Computed values

Hf3O8 [No. 65]; PBE; E_f -2.31 eV per atom
Al2CoMn [No. 123]; PBE; E_f -0.45 eV per atom
NiHfSi4 [No. 166]; PET-OMat-S (machine-learned potential); E_f -0.35 eV per atom
Ge2Ga2Te5 [No. 164]; rev-vdW-DF2; E_f -0.14 eV per atom